Task: estimate the BLYP result for the K3CrH6(110) surface (Fm-3m, cubic) (thickness t = 8.9 Å).
Answer: ionisation energy 3.15 eV

Task: estimate the HSE06+D3(BJ) result for a free-standing 2D crystal of Nb3TeCl7 (P-3m1, trigonal) (1 ML) (remark: doubtful).
Answer: ionisation energy 6.05 eV

Task: estimate the DFT-HSE06 result for the MgGaNO(100) surface (Pca21, orthorhombic) (thickness t = 8.4 Å).
Answer: ionisation energy 5.69 eV

Q: What does DFT-HSE06 give for the (100) surface of BeAg2SnTe4 (I-42m) (9.1 Å film)?
A: The ionisation energy is 5.22 eV.